Simulation summary

Within DFT-HSE06, Co substituting for Al (6-fold site) in Bi2Al4O9 in Pbam (1 in 8) is found to have a substitutional energy of 4.62 eV.
Within DFT-PBEsol, Fe replacing Pd in BaPdAg2In4 in R-3m (1 of 4 replaced) is found to have a substitutional energy of 1.77 eV.
Within MACE-MPA-0 (machine-learned potential), Mn substituting for Ti in 1T-TiSe2 in P-3m1 (1 in 9) (remark: doubtful: it includes the strain energy of another functional's geometry) is found to have a substitutional energy of 2.04 eV.
Re replacing Pb in PbO2 in Pnma (1 of 8 replaced) was studied in DFT-PBEsol, where its substitutional energy equals -3.94 eV.
Se substituting for Te (site 1 of 4) in CuGa5Te8 in C2 (1 in 24) was studied in r²SCAN+SOC (remark: doubtful: it includes the strain energy of another functional's geometry), where its substitutional energy equals -0.34 eV.
Within DFT-HSE06, Sn replacing Ag in chalcopyrite AgAlTe2 (1 of 8 replaced) (remark: doubtful: it includes the strain energy of another functional's geometry) is found to have a substitutional energy of 2.60 eV.
Pt replacing Pd (site 3 of 3) in Pd5Zn6 in C2/m (1 of 15 replaced) was studied in DFT-PBEsol, where its substitutional energy equals -0.02 eV.
Within DFT-r2SCAN, Sn replacing Ga (site 4 of 4) in Ga4Al2BP7 in R3m (1 of 16 replaced) (remark: doubtful) is found to have a substitutional energy of 1.84 eV.
Cr replacing Se in EuSeO3Cl in Pnma (1 of 4 replaced) was studied in DFT-PBEsol, where its substitutional energy equals -2.91 eV.
Within optB88-vdW, Ti replacing Ge in wurtzite-derived MgGeN2 (1 of 8 replaced) (remark: doubtful: it includes the strain energy of another functional's geometry) is found to have a substitutional energy of -2.97 eV.
Cl replacing Te (next to 3 Sb) in GeBi2Sb2Te7 in P-3m1 (1 of 21 replaced) was studied in rev-vdW-DF2 (remark: doubtful), where its substitutional energy equals -0.35 eV.
N replacing Te (site 2 of 2) in mitrofanovite Pt3Te4 (1 of 16 replaced) was studied in r²SCAN+D3(BJ), where its substitutional energy equals 3.70 eV.
N replacing C in Hf2Ru6C in Fm-3m (1 of 4 replaced) was studied in DFT-r2SCAN, where its substitutional energy equals -0.12 eV.
S replacing O in Fr2WOCl5 in I4mm (1 of 4 replaced) was studied in DFT (LDA) (remark: doubtful: it includes the strain energy of another functional's geometry), where its substitutional energy equals 2.65 eV.
Ca replacing Sr in Sr2PdCuAs2 in P-6m2 (1 of 8 replaced) was studied in DFT-r2SCAN, where its substitutional energy equals 0.14 eV.
Within PET-OMAD-S (machine-learned potential), Pd replacing Cu (site 1 of 3) in AgCu3Al6 in P3m1 (1 of 12 replaced) is found to have a substitutional energy of -1.76 eV.